| Crystal | Symmetry | System | Functional | Calculated electronic band gap [eV] |
|---|---|---|---|---|
| Pd3Cu | - | (0001) film, thickness ~9 Å, Mn replacing the outermost Cu atoms | SOGGA | 0.00 |
| InGa4As2Sb3 | No. 160 | - | r2SCAN+SOC | 0.00 |
| K2S2O5 | No. 11 | (010) surface, 12.3 Å thin film | HISS | 5.20 |
| Ba2Pt2Al | No. 166 | (10-10) surface, 6.3 Å thin film | HSE | 0.00 |
| Sn2Te5 | No. 12 | (100) surface, 5.8 Å thin film | HSE | 1.57 |
| Ag2In3Bi | No. 42 | - | HSE | 0.00 |
| TiMn2Ga5 | No. 139 | (100) surface, 3.8 Å thin film | PBEsol+DMFT | 0.00 |
| Ga6Te4SeS | Cm | - | rev-vdW-DF2 | 0.92 |